Calculated properties

Calculations on the aqueous cleavage of the Si-N bond of Si(NH2)3-N(SiH3)2 (a cluster model of silicon nitride) by water (helped by ethylenediamine) (3 further explicit waters, etchant at 1 mol/L, associative path) with LC-ωPBE-D3(BJ)/SMD//B3LYP-D4 (remark: this method missed its lab check; probably overstates the barrier, as another protonated group would leave first; ωB97M-V's Si-N barriers are far below those from measured etch rates) yield a free energy of activation ΔG$_{act}$ (25 °C, max. rise from reactants or any prior minimum, even off-path) of 93.2 kJ mol⁻¹ and a log10 of the per-bond transition state theory rate in s⁻¹ at 25 °C in 1 M etchant of -3.5. Calculations on the aqueous cleavage of the Si-O bond of SiF3-OB(OH)3⁻ (a cluster model of borosilicate glass) by water (associative reaction in pure water with 3 more waters included explicitly) with ωB97M-V/SMD//B3LYP-D4 (remark: this method missed its lab check; rough, as its top isn't a saddle) yield a Gibbs energy of activation at 25 °C taken as the largest increase from the reactants or any preceding minimum of 27.8 kJ mol⁻¹ and a decadic logarithm of the Eyring–Polanyi rate per bond in s⁻¹ at 25 °C in neat water of 7.9. With LC-ωPBE-D3(BJ)/SMD//B3LYP-D4, we obtain for the aqueous cleavage of the Si-O bond of Si(OH)-O at a bridgehead of the cage Si(OSiH2O)3SiH (a cluster model of SiO2) by acid hydrolysis with H3O⁺ (3 additional explicit H₂O, etchant at 1 mol L⁻¹, alternative pathway (associative) rather than the lowest found) (remark: this method missed its lab check; probably too high, as the hydronium must stay beside the bond) a Gibbs energy of activation at 25 °C taken as the largest increase from the reactants or any preceding minimum of 94.7 kJ mol⁻¹. Calculations on the aqueous cleavage of the Sn-O bond of Sn(OH)3-OZn(OH)(H2O)2 (a cluster model of an oxide of In, Ga, Zn or Sn, such as IGZO or ITO) by HF (3 further explicit waters, etchant at 1 mol/L, a path on which the metal first binds the new group) with r2SCAN-D4/SMD//B3LYP-D4 (remark: this method missed its lab check; the metal has fewer neighbors than in many solids, so may react far more easily than its film; the metal may hold too few waters; ωB97M-V's barriers on metals are below measured ones; forms with a further bridge, which can be much lower, were left out) yield a Gibbs energy of activation at 25 °C taken as the largest increase from the reactants or any preceding minimum of 62.8 kJ mol⁻¹ and a log10 of the per-bond transition state theory rate in s⁻¹ at 25 °C in 1 M etchant of 1.8.